Simulation summary

Na2SiN2 (C2/m) by DFT-HSE06 (remark: doubtful) => calculated Eg (direct) 1.335 eV, hole effective mass (harmonic mean over directions) 1.962 mₑ
In3P2Sb (I4/mmm), external pressure of 2 GPa by HISS => calculated bandgap energy 0.00 eV
NaCuIn2Se2Te2 (C2) by PET-OMAD-S+D3(BJ) (machine-learned potential) => ΔEf -0.37 eV/atom
Mg3Cd2HgTe6 (Cm) by GLLB-SC => electron effective mass 0.14 mₑ
LiLuF4 (P2/c) by SevenNet-0+D3(BJ) (machine-learned potential) (remark: without LO-TO splitting) => maximum zone-center phonon frequency (no LO-TO splitting) 505 cm-1
ZrFeRhGa (F-43m) by MACE-MPA-0 (machine-learned potential) => lowest ω_opt(Γ) (< 0 if imaginary) 156.4 cm-1
CoFe2Si (Fm-3m) by DFT (LDA) => DOS near EF (about ±0.2 eV) 1.312 states/eV per atom, mean carrier speed at the Fermi energy 1.865 10⁵ m/s, spin polarization near EF -49.01 %, largest atomic spin magnetic moment 1.578 μB
SbSe2 (R-3m) by OFR2 => DOS near EF (about ±0.2 eV) 0.647 states/eV per atom
C4H4GaI3N2 (P-1) by DFT (LDA) => calculated bandgap energy 2.08 eV
ZrAgSn (I4/mmm) by DFT-PBEsol => DOS near EF (about ±0.2 eV) 0.320 states/eV per atom
Ge2SiN4 (I-42d), uniaxial [001] strain of -1% by DFT-r2SCAN => volume 10.7 Å³ per atom
ordered Sr2Zn0.5Cd0.5O3 (C2/m), external pressure of 6 GPa by DFT-HSE06 => calculated Eg (direct) 2.244 eV